At the r2SCAN + Kubo-Greenwood on PBEsol geometries level, a random distribution of interstitial nitrogen in NiSi2 (Fm-3m) (2.9 per 100 lattice sites, atoms at rest, averaged over directions) (remark: not checked against measurements) shows a residual resistivity ρ_0 of 54.8 μΩ cm and a residual resistivity per unit defect concentration of 19 μΩ cm per % of sites.